{"formula": "hydroxylated (001) face of monoclinic-phase HfO2 with bridge-bonded OH at an areal density of 7.6 nm⁻²", "case": "band of the antisymmetric Hf-O stretch of OH bonded to two Hf (mixed with the bend of OH bonded to two Hf; one mode per cell) at the reacting site after the step O-H* + (O)2HfCl2* → (O)3HfCl* + HCl (earlier: HfCl4 binds at O-H and loses Cl as HCl, then the grafted group loses Cl as HCl to another O-H; one surface proton had also moved), A_cell = 1.1 nm²", "xc": "r2SCAN+rVV10", "remark": "such values missed their lab check in r2SCAN+rVV10; the product may have lower forms; less sure, as it couples to atoms that were held", "ω_harm [cm^-1]": 537}
{"formula": "substitutional sodium on an tantalum site in a-Ni50Ta50", "case": "average over sites", "xc": "RPBE on r2SCAN geometries", "remark": "not checked against measurements; a learned potential made the glass; only 2 sites gave a value", "formation energy of the substitutional atom, bulk Na and Ta references [eV]": 2.63}
{"formula": "bixbyite-phase In2O3(111) after hydroxylation, with 3.4 OH/nm² in bridging positions", "case": "surface In atom (bonded to 5 O, and to F of the adsorbate; 1.7 Å below the adsorbate-free surface's top heavy atom) beside reacted HF (split into F (on In) and H (on O)), surface concentration Γ = 0.56 nm⁻²", "xc": "PBEsol ΔSCF on r2SCAN+rVV10 geometries", "remark": "its lab check passed, but had no case like this; its calibration, in a metal, may not carry over; other products may be lower", "BE(In 3d5/2) relative to E_vac of the surface prior to adsorption (single-line experimental calibration) [eV]": 448.60}
{"formula": "wurtzite aluminium nitride", "sg": "P6_3mc", "case": "B_Al–C_N pair, charge +2, spin 1/2, about Cs symmetry, nucleus: Al with 4 N at 1.86 to 2.02 Å, 3.13 Å from the atom with the most spin, mean of 2 alike", "xc": "r2SCAN on HSE06 geometries", "e²qQ/h of ²⁷Al [MHz]": 7.28, "atomic spin population (Voronoi partitioning) [electrons]": 0.016}
{"formula": "homogeneous gas reaction in which AlF3 and SiCl(CH3)3 swap ligands to yield AlClF2 and SiF(CH3)3", "xc": "CCSD(T)//ωB97X-D3(BJ)", "remark": "not checked against measurements", "ΔH_rxn at 298 K [kJ mol⁻¹]": -15.3}
{"formula": "the reaction Ti(N(CH3)2)2Cl2* → Ti(CH3NCH2)(N(CH3)2)Cl2* + H* on Al-terminated Al3Ti(110) precovered with 17.1 H per nm²", "case": "1.4 nm² cell", "xc": "optB88-vdW//rev-vdW-DF2", "remark": "the same calculation in rev-vdW-DF2 missed its lab check on clean surfaces' barriers; the barrier may be far too high, as the path may not begin at the reactant's lowest pose; the layer rearranges into a higher form than its reference, and a lower one may exist; the search may have missed a lower arrangement of the layer; the barrier may be too low, as DFT didn't follow the whole path", "apparent activation energy relative to the gas-phase reactant [eV]": -0.21, "ΔEa,app (covered − clean), with gas-phase reference states [eV]": 0.36}
{"formula": "indium zinc oxide (amorphous, 1 In per 5 Zn)", "case": "O atom (neighbours Zn at 2.01 Å (which has 4 O), Zn at 2.01 Å (4 O), In at 2.16 Å (5 O), In at 2.27 Å (6 O)), no defects, quench #1, broadening = 1 eV, energy calibrated to expt. ZnO peak", "xc": "r2SCAN with half a core hole", "remark": "such values missed their lab check; a learned potential made the glass", "oxygen K-edge XAS onset (0.25 Mb cross-section threshold) [eV]": 531.46, "O K-edge XAS intensity-weighted average energy (IWAE, 528–548 eV) [eV]": 538.42, "1st peak energy in O K-XANES (of 2 peaks) [eV]": 533.8, "photon energy of O K-edge absorption peak 2 of 2 [eV]": 537.7}
{"formula": "amorphous indium gallium zinc oxide with an atomic ratio of In:Ga:Zn = 1:1:4", "case": "Zn atom (bonded to 4 O at 1.91 to 2.09 Å) (the lower in coupling of 2 such), quenched, defect-free, sample ID 6", "xc": "LAK on r2SCAN geometries", "remark": "such values missed their lab check; a learned potential made the glass", "⁶⁷Zn quadrupole coupling constant (C_Q) [MHz]": 23.3}